Formula	Space group	System	Theory	Remark	Charge-state transition level (5+/6+) referenced to the VBM [eV]	Charge-state transition level (5+/6+) under the CBM [eV]
InGaZnO4	P2/m	Se on O's site, with its cations ordered, on the O site with 1 Ga + 3 In neighbours at a mean 2.15 Å, net spin 0 μB at charge +6 and 1 μB at charge +5, in a metastable form at charge +6	hybrid DFT (HSE06)	it has rearranged away from the named sites; the same atoms are lower as another defect; one charge is never the lowest (negative U); an unsure charge correction	1.01	2.01